crystal & system & functional & remark & vacancy-mechanism activation energy referenced to Ni self-diffusion, ΔEm − Eb with Eb positive for attraction [eV] \\
\hline
Ir on Ni's site in amorphous Ni50Ta50 & mean over sites & PBEsol on r2SCAN geometries & the same calculation in r2SCAN missed its lab check; a learned potential made the glass; only 2 sites gave a value; sites were chosen for an easy hop of the host's atom & -0.02 \\